r2SCAN predicts that SrZnF4 (Cmc2_1) has a C11 of 168 GPa, a C12 of 49.9 GPa, a C13 of 72.7 GPa, a C22 of 88.6 GPa, a C23 of 50.2 GPa and a C33 of 94.0 GPa. r²SCAN+rVV10 and r²SCAN predicts that gallium(III) telluride (Ga2Te3) (Imm2) has a C44 of 24.3 GPa, a C55 of 23.6 GPa and a C66 of 9.2 GPa. r2SCAN predicts that huntite-type thulium aluminum borate has a C11 of 430 GPa, a C12 of 212 GPa, a C13 of 98.3 GPa, a C33 of 285 GPa, a C44 of 76.2 GPa and a C14 of 26.1 GPa. r²SCAN+U+rVV10 and HSE06 predicts that CoMnO4 (Pmc2_1) has a C44 of 11.9 GPa, a C55 of 13.3 GPa and a C66 of 118 GPa. r²SCAN+rVV10 and r²SCAN predicts that Cu2MgSiTe3S (Cm) has a C46 of -1.6 GPa. r2SCAN predicts that Ba5Bi2O10 (Cc) has a C44 of 22.0 GPa, a C55 of 23.1 GPa, a C66 of 26.7 GPa, a C15 of -2.1 GPa, a C25 of -3.9 GPa and a C35 of 1.9 GPa. r2SCAN predicts that Cu2ZnIn2S5 (Cm) has a C44 of 37.4 GPa, a C55 of 35.9 GPa, a C66 of 17.8 GPa, a C15 of -3.3 GPa, a C25 of -6.4 GPa and a C35 of 11.3 GPa. r2SCAN predicts that ditellurium pentoxide (Te2O5) (P2_1) has a C46 of -13.3 GPa. r2SCAN predicts that MnAlSi (I4mm) has a C11 of 344 GPa, a C12 of 111 GPa, a C13 of 121 GPa, a C33 of 310 GPa, a C44 of 209 GPa and a C66 of 171 GPa. r²SCAN and PBEsol+U gives AgAlCr4S8 (F-43m) a C11 of 134 GPa, a C12 of 72.0 GPa and a C44 of 43.1 GPa. r2SCAN predicts that AgZnVO4 (I-4) has a C16 of -0.8 GPa. r2SCAN predicts that LaBSe3 (Pna2_1) has a C11 of 53.1 GPa, a C12 of 44.6 GPa, a C13 of 39.3 GPa, a C22 of 73.8 GPa, a C23 of 32.5 GPa and a C33 of 77.5 GPa.